DFT results

| Compound | Case | Functional | Remark | Result |
|---|---|---|---|---|
| a-Si3N4 slab terminated by NH2 (4.3 nm⁻²) and NH (4.3 nm⁻²) | reaction Mo(CO)6 → Mo(CO)5* + CO at a full inhibitor layer of butyltrihydroxysilane (bound by Si(nBu)(OH)3 + NH2* → SiC4H11O3* + NH3; 3.4 per nm²), less one molecule per cell,, slab cell with a surface area of 1.16 nm² | optB88-vdW//r²SCAN+rVV10 | not checked against measurements; from a constrained structure, not a true saddle; its edge-sharing tetrahedra may be unusually reactive; one patch of a glass that a learned potential made; the reference layer relaxed to a lower form; the slab has a lower form | TS energy relative to separated reactants 0.53 eV; activation barrier from the adsorbed state 1.64 eV; ΔETS, inhibited minus uninhibited surface, each at its best site 0.11 eV |
| amorphous HfO2 with 6.7×10¹⁴ OH/cm² | reaction O-H* + HfCp(NMe2)3 → O-Hf(C5H5)(NMe2)2* + HNMe2 (HfCp(NMe2)3 = (cyclopentadienyl)tris(dimethylamido)hafnium) at a full inhibitor layer of methanesulfonic acid (bound by MeSO3H + OH* → CH3SO3* + H2O; 4.2 per nm²), less one molecule per cell,, slab cell with a surface area of 1.19 nm² | r²SCAN+rVV10 | not checked against measurements; a spectator ligand has slipped on or left its metal; an unconfirmed saddle; one patch of a glass that a learned potential made; the reference layer relaxed to a lower form | TS energy relative to separated reactants 0.63 eV; activation barrier from the adsorbed state 1.56 eV; ΔETS, inhibited minus uninhibited surface, each at its best site 2.36 eV |
| FSG dielectric (SiOF) with [F] = 7 at.% (Si36F8O68) | reaction Si-O + HF → Si-F + H-O of one molecule with one Si-O bond, for a single 1.62 Å bond selected for its low transition-state energy, attacked Si coordinated by 1 F and 3 O, leaving O by 2 Si, Si–O–Si angle 122° | rev-vdW-DF2 on r²SCAN+rVV10 geometries | barely checked against measurements; the glass is a bond-switching model; probably about 0.2 eV too low, to judge by coupled cluster on molecules; the attacked bond doesn't fully break | E(TS) − E(free molecule) − E(empty glass) 0.64 eV; ΔE‡ relative to the molecule's lowest minimum beside the bond 0.96 eV |
| hydrogenated amorphous silicon carbonitride (SiCN:H) with 39% H (modelled as Si36N22C28H54) | reaction Si-H + HCl → Si-Cl + H2 of one molecule with one Si-H bond, at one 1.5 Å bond picked as typical, with the attacked Si bonded to 1 H, 1 N and 2 C, and the leaving H to 1 Si | rev-vdW-DF2 on r²SCAN+rVV10 geometries | barely checked against measurements; the glass is a bond-switching model; probably about 0.2 eV too low, to judge by coupled cluster on molecules | E(TS) − E(free molecule) − E(empty glass) 0.93 eV; ΔE‡ relative to the molecule's lowest minimum beside the bond 1.39 eV |
| bare copper(111) | reaction RuO4 → RuO3* + O* at a full inhibitor layer of acetylacetone (enol) (bound by Hacac → C5H7O2* + ½ H2; 2.7 per nm²), less one molecule per cell,, slab cell with a surface area of 1.48 nm² | optB88-vdW//r²SCAN+rVV10 | not checked against measurements | TS energy relative to separated reactants -2.45 eV; activation barrier from the adsorbed state 0.68 eV; ΔETS, inhibited minus uninhibited surface, each at its best site -0.55 eV; ΔE_rxn (separated reactants → adsorbed products) -2.51 eV |
| amorphous Al2O3 with 7.2×10¹⁴ OH/cm² | reaction [C6H6N]* + AlMe2(OiPr) → Me* + [C6H6N]AlMe(OiPr) (AlMe2(OiPr) = isopropoxodimethylaluminium) at a full inhibitor layer of aniline (bound by aniline + OH* → C6H6N* + H2O; 4.5 per nm²), slab cell with a surface area of 1.11 nm² | rev-vdW-DF2//r²SCAN+rVV10 | not checked against measurements; a higher saddle may lie on the way; an unconfirmed saddle; one patch of a glass that a learned potential made; the slab has a lower form | TS energy relative to separated reactants 2.52 eV; activation barrier from the adsorbed state 2.99 eV |
| bare Ru(0001) | reaction Ru(C6H6)(chd) → C12H13Ru* + H* (by C-H scission; Ru(C6H6)(chd) = (benzene)(1,3-cyclohexadiene)ruthenium) at a full inhibitor layer of acetic acid (bound by AcOH → C2H3O2* + ½ H2; 7.6 per nm²), less one molecule per cell,, 1.57 nm² cell | r²SCAN+rVV10 | not checked against measurements | TS energy relative to separated reactants 1.77 eV; activation barrier from the adsorbed state 2.31 eV; ΔETS, inhibited minus uninhibited surface, each at its best site 4.90 eV; ΔE_rxn (separated reactants → adsorbed products) 1.21 eV |
| amorphous SiO2 with 4.1×10¹⁴ OH/cm² | reaction O-[C4H12NSi]* + Hf(NO3)4 → O-Hf(NO3)3* + [C4H12NSi]NO3 at a full inhibitor layer of bis(dimethylamino)dimethylsilane (bound by SiMe2(NMe2)2 + H* → SiC4H12N* + C2H7N; 2.1 per nm²), less one molecule per cell,, slab cell with a surface area of 1.45 nm² | HSE06-D3(BJ)//r²SCAN+rVV10 | not checked against measurements; one patch of a glass that a learned potential made; the reference layer relaxed to a lower form; the slab has a lower form | TS energy relative to separated reactants 1.38 eV; activation barrier from the adsorbed state 2.19 eV; ΔE_rxn (separated reactants → adsorbed products) 0.05 eV; energy of the separated products relative to the separated reactants 1.05 eV |
| bare Mo(110) | reaction MoO2Cl2 → MoO2Cl* + Cl* at a full inhibitor layer of butylphosphonic acid (bound by BuPO3H2 → PC4H10O3* + ½ H2; 5.9 per nm²), 1.54 nm² cell | rev-vdW-DF2//r²SCAN+rVV10 | not checked against measurements; from a constrained structure, not a true saddle; its electronic state is in doubt; the inhibitors move aside, over an unknown barrier | TS energy relative to separated reactants 5.23 eV |
| hydroxylated m-ZrO2(-111) surface (4.5 bridging OH/nm²) | reaction [C2H3O2]* + MoCl5 → Cl* + [C2H3O2]MoCl4* at a full inhibitor layer of acetic acid (bound by AcOH + OH* → C2H3O2* + H2O; 4.5 per nm²), slab cell with a surface area of 1.33 nm² | HSE06-D3(BJ)//r²SCAN+rVV10 | not checked against measurements; an unconfirmed saddle; other bonds change too | TS energy relative to separated reactants -0.21 eV; activation barrier from the adsorbed state 0.67 eV |
| clean C54-TiSi2(001) | reaction Mo(cht)(CO)3 → C10H7MoO3* + H* (by C-H scission; Mo(cht)(CO)3 = tricarbonyl(cycloheptatriene)molybdenum), slab cell with a surface area of 1.57 nm² | r²SCAN+rVV10 | this method missed its lab check on barriers; a lower path may exist; other bonds change too; the slab has a lower form | TS energy relative to separated reactants -2.08 eV; largest barrier from a minimum on the path itself 1.20 eV |
| amorphous Ta2O5 with 4.7×10¹⁴ OH/cm² | reaction O-H* + Hf(NMe2)4 → O-Hf(NMe2)3* + HNMe2 (Hf(NMe2)4 = tetrakis(dimethylamido)hafnium) at a full inhibitor layer of aniline (bound by aniline + OH* → C6H6N* + H2O; 3.9 per nm²), less one molecule per cell,, slab cell with a surface area of 1.27 nm² | optB88-vdW//r²SCAN+rVV10 | not checked against measurements; from a constrained structure, not a true saddle; one patch of a glass that a learned potential made; the slab has a lower form; the top may be a constrained point on the way into the layer | TS energy relative to separated reactants -1.01 eV |
| organosilicate glass (SiCOH) in porous form (methyl:Si = 2:3, cell formula Si27C18O45H54) | reaction Si-O + HF → Si-F + H-O of one molecule with one Si-O bond, single typical site: bond length 1.63 Å, Si under attack with 3 O and 1 C neighbors, departing O with 2 Si neighbors and a bond angle of 133° | PBE0-D3(BJ) on r²SCAN+rVV10 geometries | barely checked against measurements; the glass is a bond-switching model; probably about 0.2 eV too low, to judge by coupled cluster on molecules | E(TS) − E(free molecule) − E(empty glass) 1.04 eV; ΔE‡ relative to the molecule's lowest minimum beside the bond 1.42 eV |
| bare tungsten(110) | reaction MoOF4 → MoOF3* + F* at a full inhibitor layer of acetylacetone (enol) (bound by Hacac → C5H7O2* + ½ H2; 2.7 per nm²), slab cell with a surface area of 1.48 nm² | rev-vdW-DF2//r²SCAN+rVV10 | not checked against measurements; other bonds change too | TS energy relative to separated reactants -0.75 eV; ΔETS, inhibited minus uninhibited surface, each at its best site 2.75 eV; ΔE_rxn (separated reactants → adsorbed products) -1.72 eV |
| a-Si4O5N2 | reaction Si-N + HF → Si-F + H-N of one molecule with one Si-N bond, a single 1.73 Å bond taken as typical, Si under attack has 2 Si–O and 2 Si–N bonds, leaving N bridges 3 Si with angles of 107° and 129° to the attacked bond | rev-vdW-DF2 on r²SCAN+rVV10 geometries | barely checked against measurements; a learned potential made the glass; probably about 0.2 eV too low, to judge by coupled cluster on molecules; the attacked bond doesn't fully break | E(TS) − E(free molecule) − E(empty glass) 0.94 eV; ΔE‡ relative to the molecule's lowest minimum beside the bond 1.29 eV |
| H-covered GaN(0001)-(2×2) surface with N adatoms | reaction CH3(g) + H* → CH4(g) (abstraction by a radical) at a surface N adatom, lateral cell area of 1.05 nm² | ωB97M-V//r²SCAN+rVV10 | r2SCAN+rVV10 missed its lab check on barriers; a higher saddle may lie on the way; the barrier may be largely the molecule's release from another site | transition state energy with respect to the isolated reactants 0.60 eV; reverse reaction barrier relative to the adsorbed product state 0.42 eV |
| clean TiN (100) facet | reaction [C4H7O]* + HfCl4 → Cl* + [C4H7O]HfCl3* at a full inhibitor layer of butanal (bound by butanal → C4H7O* + ½ H2; 5.6 per nm²), slab cell with a surface area of 1.78 nm² | r²SCAN+rVV10 | not checked against measurements; from a constrained structure, not a true saddle | TS energy relative to separated reactants 0.65 eV; activation barrier from the adsorbed state 1.05 eV |
| a-MoO3 with 4.1 OH/nm² (Mo native oxide model) | reaction MoCl5 → MoCl4* + Cl* at a full inhibitor layer of butanethiol (bound by BuSH + OH* → C4H9S* + H2O; 4.1 per nm²), less one molecule per cell,, slab cell with a surface area of 1.46 nm² | HSE06-D3(BJ)//r²SCAN+rVV10 | not checked against measurements; a structure isn't fully relaxed; from a constrained structure, not a true saddle; its electronic state is in doubt; may be too low, as electrons probably enter the slab's coarsely sampled conduction band; one patch of a glass that a learned potential made | TS energy relative to separated reactants -0.17 eV; activation barrier from the adsorbed state 0.95 eV; ΔETS, inhibited minus uninhibited surface, each at its best site 0.26 eV |
| OH-terminated a-TiO2 (4.1 groups/nm²) following O–H* + Ru(C5H4C2H5)2(g) → O–Ru(C5H4C2H5)* + C5H5C2H5(g) | reaction Ru(EtCp)* + H2 → RuH* + EtCpH, slab cell with a surface area of 1.46 nm² | rev-vdW-DF2//r²SCAN+rVV10 | not checked against measurements; a lower path may exist; one patch of a glass that a learned potential made; the saddle may be that of another motion | TS energy relative to separated reactants 3.64 eV |
| amorphous Zr2Al2O7 | reaction Al-O + NH3 → Al-NH2 + H-O of one molecule with one Al-O bond, at one 1.79 Å bond picked for a low product, with the attacked Al bonded to 4 O, and the leaving O to 2 Al and 1 Zr at angles of 112° and 135° to the bond | PBE0-D3(BJ) on r²SCAN+rVV10 geometries | barely checked against measurements; a learned potential made the glass; other bonds change too; probably about 0.2 eV too low, to judge by coupled cluster on molecules; the search is unsure in glasses with a metal; the attacked bond doesn't fully break | E(TS) − E(free molecule) − E(empty glass) 1.73 eV |
| clean Si(001)-2×1, with one As atom in the nearest like top site that isn't bonded to the site | reaction PH3(g) → PH2* + H* (dissociative adsorption) at the two atoms of one dimer (bare Si and bare Si), 2.36 nm² cell | RPBE//r²SCAN+rVV10 | r2SCAN+rVV10 missed its lab check on barriers | transition state energy with respect to the isolated reactants -0.03 eV; backward reaction barrier 1.79 eV |